First-principles data

Compound	Case	Method	Remark	Result
clean W(110)	surface W atom (bonded to 10 W, and to 2 C and Ru of the adsorbate; level with the adsorbate-free surface's top heavy atom; one of 2 alike) beside intact adsorbed (benzene)(1,3-cyclohexadiene)ruthenium, surface coverage 0.88 nm⁻²	r²SCAN ΔSCF on r²SCAN+rVV10 geometries	its lab check passed, but had no case like this; partly dissociated, with a bond stretched by over 18%	BE(W 4f7/2) relative to the Fermi edge with single-line experimental calibration 31.17 eV; W 4f7/2 binding energy shift relative to the substrate peak -0.22 eV; W 4f7/2 CLS in the initial-state approximation, relative to the substrate peak -0.11 eV; ΔBE_final(W 4f7/2) vs. substrate peak -0.11 eV
W(001)/orthorhombic Hf0.5Zr0.5O2/W(001) stack with 6.0 extra O atoms per nm²	W atom (bonded to 2 O at 2.08 to 2.09 Å and 7 W at 2.66 to 3.47 Å; 2.8 Å from the defect's centre; in the electrode's outer plane that the polarization points towards) at F on O's site (2.4 Å into the orthorhombic Hf0.5Zr0.5O2 from the electrode's outer plane that the polarization points towards) in a stack	r²SCAN ΔSCF	atoms' shifts narrowly missed their lab check; one small model of the interface; the stack has a lower, rebuilt form	W 4f7/2 CEBE (zero at EF, scale calibrated to one measured line) 31.44 eV; ΔEB(W 4f) relative to the electrode-interior average without the defect 0.46 eV